DFT results

We ran r2SCAN on Mg6NiRh5 in Immm, no. 71 and found that its nearest neighbours (Mg–Rh) is 2.64 Å and its nearest neighbours (Mg–Ni) is 2.67 Å.
When Cu3Sc2(SeO3)6 in P2_1/c, no. 14 is calculated with r2SCAN, the nearest neighbours (Se–O) is 1.67 Å, the nearest neighbours (Cu–O) is 1.91 Å and the nearest neighbours (Sc–O) is 2.05 Å.
We ran r2SCAN+rVV10 on YSc3Sb4 in Cmmm, no. 65 and found that its nearest neighbours (Sc–Sb) is 2.91 Å and its nearest neighbours (Y–Sb) is 3.03 Å.
When Mg2CuZn in P4/mmm, no. 123 is calculated with r2SCAN, the nearest neighbours (Mg–Cu) is 2.71 Å and the nearest neighbours (Mg–Zn) is 2.81 Å.
We ran r2SCAN on Y3RhO6 in R-3, no. 148 and found that its nearest neighbours (Rh–O) is 2.06 Å and its nearest neighbours (Y–O) is 2.22 Å.
When CaLaN4 in C2, no. 5 is calculated with r2SCAN, the nearest neighbours (N–N) is 1.26 Å, the nearest neighbours (Ca–N) is 2.31 Å and the nearest neighbours (La–N) is 2.38 Å.
We ran r2SCAN+rVV10 on RbNaPH in P3m1 and found that its nearest neighbours (P–H) is 1.44 Å, its nearest neighbours (Na–P) is 2.89 Å and its nearest neighbours (Rb–H) is 3.00 Å.
When Ba3CaPb2O6 in P-3m1, no. 164 is calculated with r2SCAN, the nearest neighbours (Pb–O) is 2.14 Å, the nearest neighbours (Ca–O) is 2.30 Å and the nearest neighbours (Ba–O) is 2.76 Å.
We ran r2SCAN on CaGaSn2 in P4/mmm, no. 123 and found that its nearest neighbours (Ca–Ga) is 3.19 Å and its nearest neighbours (Sn–Sn) is 3.19 Å.
When La3GeS2 in P-3m1 is calculated with r2SCAN+rVV10, the nearest neighbours (La–S) is 2.96 Å and the nearest neighbours (La–Ge) is 3.01 Å.
When CrTiVO6 in P42nm is calculated with r2SCAN+U, the nearest neighbours (V–O) is 1.82 Å, the nearest neighbours (Ti–O) is 1.89 Å and the nearest neighbours (Cr–O) is 1.95 Å.
We ran r2SCAN on Ba4Au3 in C2/m, no. 12 and found that its nearest neighbours (Ba–Au) is 3.27 Å.
We ran r2SCAN on Ra2CuHgO4 in P4/mmm, no. 123 and found that its nearest neighbours (Cu–O) is 1.97 Å, its nearest neighbours (Hg–O) is 1.97 Å and its nearest neighbours (Ra–O) is 2.79 Å.
When Ba2In5P5 in Pnma is calculated with r2SCAN+rVV10, the nearest neighbours (In–P) is 2.58 Å and the nearest neighbours (Ba–P) is 3.23 Å.
We ran r2SCAN on Sc4Ni2RhZn in R-3m, no. 166 and found that its nearest neighbours (Sc–Rh) is 2.73 Å, its nearest neighbours (Sc–Ni) is 2.74 Å and its nearest neighbours (Sc–Zn) is 2.80 Å.
We ran r2SCAN on Zr6CoSi2 in P-62m, no. 189 and found that its nearest neighbours (Zr–Co) is 2.57 Å and its nearest neighbours (Zr–Si) is 2.87 Å.
We ran r2SCAN on Ca2NbPt3Si4 in P-4m2 and found that its nearest neighbours (Pt–Si) is 2.43 Å, its nearest neighbours (Nb–Si) is 2.56 Å and its nearest neighbours (Ca–Si) is 3.15 Å.
When KHS4 in P-1, no. 2 is calculated with r2SCAN+rVV10, the nearest neighbours (H–S) is 1.37 Å, the nearest neighbours (S–S) is 2.02 Å and the nearest neighbours (K–S) is 3.19 Å.
When BaBON in P2_1/c, no. 14 is calculated with r2SCAN, the nearest neighbours (B–O) is 1.40 Å, the nearest neighbours (B–N) is 1.46 Å, the nearest neighbours (Ba–O) is 2.60 Å and the nearest neighbours (Ba–N) is 2.67 Å.
When TaRh5Ga4 in P4/mmm is calculated with r2SCAN, the nearest neighbours (Rh–Ga) is 2.56 Å and the nearest neighbours (Ta–Rh) is 2.82 Å.
When SrCuAs2O7 in P2_1/c, no. 14 is calculated with r2SCAN, the nearest neighbours (As–O) is 1.65 Å, the nearest neighbours (Cu–O) is 1.91 Å and the nearest neighbours (Sr–O) is 2.51 Å.
We ran r2SCAN on SrLa3Mg4 in Pmmm, no. 47 and found that its nearest neighbours (La–Mg) is 3.42 Å and its nearest neighbours (Sr–Mg) is 3.49 Å.
When LaCeAg2O2Se2 in P4mm, no. 99 is calculated with r2SCAN, the nearest neighbours (Ce–O) is 2.37 Å, the nearest neighbours (La–O) is 2.39 Å and the nearest neighbours (Ag–Se) is 2.77 Å.
We ran r2SCAN on Pd4Se in P-42_1c, no. 114 and found that its nearest neighbours (Pd–Se) is 2.47 Å.